| Formula | Space group | Case | Theory | Remark | Result |
|---|---|---|---|---|---|
| TiRhCo4 | F-43m | neutral Rh vacancy, 24-atom cell, from the pure elements | optPBE-vdW | doubtful | formation enthalpy 2.6 eV |
| MgAgBi | P4/nmm | Ge(Bi) defect, 1 of 8 replaced | LDA | - | mean density of states in a window of roughly ±0.4 eV centred on EF 0.243 states/eV per atom |